Compound	Space group	Functional	Long-wavelength limit of the optical refractive index n∞	High-frequency dielectric constant ε∞	Index of refraction n for 589 nm light	Birefringence in the long-wavelength limit	Birefringence at 589 nm	νd
KNd(SO4)2	P-1	r2SCAN shifted to the HSE06 gap	1.66	2.77	1.68	0.034	0.036	72